r2SCAN+U shifted to the HSE06 gap gives MnZrV2O6 [P1] a long-wavelength index of refraction of 2.23, an ε_inf of 4.95, a n at 589 nm of 2.38, a zero-frequency electronic birefringence Δn(0) of 0.144, a Δn at 589 nm of 0.241 and a threshold energy for direct absorption of 1 per micrometer of 2.49 eV. r2SCAN+U shifted to the HSE06 gap gives KCeVWO6 [Cm] a long-wavelength index of refraction of 2.85, an ε_inf of 8.15, a n at 589 nm of 3.22, a zero-frequency electronic birefringence Δn(0) of 0.043, a Δn at 589 nm of 1.802 and a threshold energy for direct absorption of 1 per micrometer of 1.53 eV. r2SCAN+U shifted to the HSE06 gap predicts that Y2ZnMnO6 [P21/c] has a long-wavelength index of refraction of 2.21, an ε_inf of 4.88, a n at 589 nm of 2.29, a zero-frequency electronic birefringence Δn(0) of 0.045, a Δn at 589 nm of 0.052 and a reciprocal dispersive power of 19. r2SCAN shifted to the HSE06 gap gives Sr2TmRuO6 [P21/c] a long-wavelength index of refraction of 2.22, an ε_inf of 4.92, a n at 589 nm of 2.36, a zero-frequency electronic birefringence Δn(0) of 0.026, a Δn at 589 nm of 0.051 and a threshold energy for direct absorption of 1 per micrometer of 2.87 eV. r2SCAN shifted to the HSE06 gap predicts that CsClF2 [Pnnm] has a long-wavelength index of refraction of 1.54, an ε_inf of 2.38, a n at 589 nm of 1.56, a zero-frequency electronic birefringence Δn(0) of 0.211, a Δn at 589 nm of 0.227 and a reciprocal dispersive power of 45. r2SCAN shifted to the HSE06 gap gives Ca3GaN3 [P63/m] a long-wavelength index of refraction of 2.37, an ε_inf of 5.61, a n at 589 nm of 2.63, a zero-frequency electronic birefringence Δn(0) of 0.325, a Δn at 589 nm of 0.508 and a threshold energy for direct absorption of 1 per micrometer of 2.28 eV. r2SCAN+U shifted to the HSE06 gap predicts that Mg14FeVO16 [Pmmm] has a long-wavelength index of refraction of 1.77, an ε_inf of 3.12, a n at 589 nm of 1.79, a zero-frequency electronic birefringence Δn(0) of 0.035, a Δn at 589 nm of 0.058 and a reciprocal dispersive power of 31. r2SCAN shifted to the HSE06 gap predicts that GeIrTe [P21/c] has a long-wavelength index of refraction of 4.04, an ε_inf of 16.3, a n at 589 nm of 4.96, a zero-frequency electronic birefringence Δn(0) of 0.385, a Δn at 589 nm of 0.708 and a threshold energy for direct absorption of 1 per micrometer of 1.66 eV.